According to r²SCAN, Sr₃Au₈Sn₃ (Pnnm, no. 58) has a calculated density of 11.16 g/cm^3, an energy relative to competing phases of -5 meV/atom, an E_coh of 3.64 eV/atom and a total DOS at the Fermi energy of 0.30 per eV per atom. According to G0W0 with the Wannier-Mott model (from r²SCAN), Tl3GeTe3 (P-1) (remark: with the binding by the Wannier-Mott model) has a calculated optical bandgap at the G0W0/BSE level of 1.38 eV. At the r²SCAN level, Nb₅W₃ (P4/mmm, no. 123) shows a rigidity modulus of 54 GPa and a Young's modulus (Y) of 150 GPa. At the r²SCAN+rVV10 level, the (210) surface of MgAl2SiN4 (Pmn21) shows a surface energy σ of 2.53 J/m².